With SG4, we obtain for AlPd$_{2}$Ga [Cmcm] a calculated bandgap energy of 0.0 eV. Calculations on YZrCu$_{2}$ [Amm2] (in the YZrPd$_{2}$ lattice) with HSE06 yield a calculated bandgap energy of 0.0 eV.